Computed values

Compound	Case	Theory	Remark	log10 of an upper limit on the rate constant (cm³ molecule⁻¹ s⁻¹) at 100 °C in the high-pressure limit	log10 of an upper limit on the rate constant (cm³ molecule⁻¹ s⁻¹) at 200 °C in the high-pressure limit	log10 of an upper limit on the rate constant (cm³ molecule⁻¹ s⁻¹) at 300 °C in the high-pressure limit	log10 of an upper limit on the rate constant (cm³ molecule⁻¹ s⁻¹) at 400 °C in the high-pressure limit
protolytic elimination of HF from HfF4 + CH3CH2OH to form Hf(CH3CH2O)F3 in the gas phase	-	collision-limit rate theory on PBE0-D3(BJ)//ωB97X-D3(BJ)	the same calculation in ωB97M-V missed its lab check on rates; no saddle was found, and the real rate may be far lower	-13.0	-12.2	-11.8	-11.4
gas-phase ligand exchange SiH(N(CH3)2)3 + AlCl3 → SiHCl(N(CH3)2)2 + Al(N(CH3)2)Cl2	-	collision-limit rate theory on PBE0-D3(BJ)//ωB97X-D3(BJ)	not checked against measurements; no saddle was found, and the real rate may be far lower; the pair may be trapped as a complex; a second search found a slower path, over a saddle	-9.9	-9.8	-9.7	-9.6
gas-phase protolysis Ir(acac)(cod) + (CH3)3CNH2 → Ir((CH3)3CNH)(cod) + Hacac	Hacac: acetylacetone (enol), acac: acetylacetonate, cod: 1,5-cyclooctadiene	collision-limit rate theory on PBE0-D3(BJ)//ωB97X-D3(BJ)	the same calculation in ωB97M-V missed its lab check on rates; no saddle was found, and the real rate may be far lower	-28.3	-24.1	-21.4	-19.5
the gas-phase protolysis Al(CH3)2Cl + CH3SH → Al(CH3S)(CH3)2 + HCl	-	collision-limit rate theory on CCSD(T)//ωB97X-D3(BJ)	the same calculation in ωB97M-V missed its lab check on rates; no saddle was found, and the real rate may be far lower	-18.6	-16.9	-15.7	-14.9
protolytic elimination of HF from Ga(CH3O)F2 + CH3OH to form Ga(CH3O)2F in the gas phase	-	collision-limit rate theory on ωB97M-V//ωB97X-D3(BJ)	this method missed its lab check on rates; no saddle was found, and the real rate may be far lower	-14.0	-13.3	-12.8	-12.5
ligand-exchange pathway from ZrCl4 + Ga(CH3)3 to Zr(CH3)Cl3 + Ga(CH3)2Cl in the gas phase	-	collision-limit rate theory on PBE0-D3(BJ)//ωB97X-D3(BJ)	not checked against measurements; no saddle was found, and the real rate may be far lower	-13.3	-12.2	-11.5	-11.0
gas-phase ligand exchange Ti(N(CH3)2)2Cl2 + AlH3 → TiH(N(CH3)2)2Cl + AlH2Cl	-	collision-limit rate theory on r²SCAN-D4//ωB97X-D3(BJ)	not checked against measurements; no saddle was found, and the real rate may be far lower; one step's saddle wasn't found in DFT; the pair may be trapped as a complex	-13.5	-12.4	-11.7	-11.1
the gas-phase protolysis Ni(tmeda)Cl2 + CH3CH(CH3)OH → Ni(CH3CH(CH3)O)(tmeda)Cl + HCl	tmeda: tetramethylethylenediamine	collision-limit rate theory on PW6B95-D3(BJ)//ωB97X-D3(BJ)	the same calculation in ωB97M-V missed its lab check on rates; no saddle was found, and the real rate may be far lower	-24.8	-22.0	-20.2	-18.9
the gas-phase protolysis ScCp2Cl + CH3OH → Sc(CH3O)Cp2 + HCl	-	collision-limit rate theory on PBE0-D3(BJ)//ωB97X-D3(BJ)	the same calculation in ωB97M-V missed its lab check on rates; no saddle was found, and the real rate may be far lower	-18.4	-16.8	-15.7	-14.9
protolytic elimination of HF from Hf(NH2)2F2 + NH3 to form Hf(NH2)3F in the gas phase	-	collision-limit rate theory on ωB97M-V//ωB97X-D3(BJ)	this method missed its lab check on rates; no saddle was found, and the real rate may be far lower	-25.7	-22.2	-19.9	-18.3
gas-phase oxidative addition Rh(C2H4)Cp + GeH4 → RhH(C2H4)(GeH3)Cp	-	collision theory for hard spheres 5 Å across	not checked against measurements; no saddle was found, and the real rate may be far lower; may be far slower at low pressure	-9.5	-9.5	-9.4	-9.4
HfF4 + (CH3)2NNH2 → Hf(CH3N(CH3)NH)F3 + HF (protonolysis, gas phase)	-	collision-limit rate theory on CCSD(T)//ωB97X-D3(BJ)	the same calculation in ωB97M-V missed its lab check on rates; no saddle was found, and the real rate may be far lower	-15.9	-14.7	-13.9	-13.4
gas-phase reaction SnCl2 + CH3CH(CH3)OH → Sn(CH3CH(CH3)O)Cl + HCl	-	collision-limit rate theory on CCSD(T)//ωB97X-D3(BJ)	the same calculation in ωB97M-V missed its lab check on rates; no saddle was found, and the real rate may be far lower	-16.4	-15.3	-14.5	-14.0
gas-phase protolysis Sc(acac)3 + CH3OH → Sc(CH3O)(acac)2 + Hacac	Hacac: acetylacetone (enol), acac: acetylacetonate	collision-limit rate theory on ωB97M-V//ωB97X-D3(BJ)	this method missed its lab check on rates; no saddle was found, and the real rate may be far lower	-18.5	-16.3	-14.8	-13.8
formation of Rh(SiCl3)(PF3)2 from RhCl(PF3)2 and SiCl2 via gas-phase insertion	-	collision theory for hard spheres 5 Å across	not checked against measurements; no saddle was found, and the real rate may be far lower; may be far slower at low pressure	-9.6	-9.5	-9.5	-9.5